Computed values

| formula | space group | system | theory | result |
|---|---|---|---|---|
| Zn2STe | P-4m2 | ε_[001] = +1.6%, uniaxial | DFT-r2SCAN | energy relative to the unstrained structure 0.916 meV atom⁻¹; uniaxial tensile stress (negative in compression) 0.850 GPa |
| In3GaSe3S | R3m | applied [1-100]–[0001] shear of +3% | rVV10 | energy relative to the unstrained structure 0.666 meV atom⁻¹; τ 0.232 GPa |
| Zr3TiO8 | P-43m | ε_biax = -1.6% in the (001) plane | rigid-ion Morse (force field) | energy relative to the unstrained structure 10.74 meV atom⁻¹; mean in-plane normal stress in the tension-positive convention -10.01 GPa |
| HfZrPtS6 | P3m1 | ε_biax = +1.5% in the (0001) plane | r2SCAN+D3(BJ) | energy relative to the unstrained structure 5.589 meV atom⁻¹; mean in-plane normal stress in the tension-positive convention 2.764 GPa |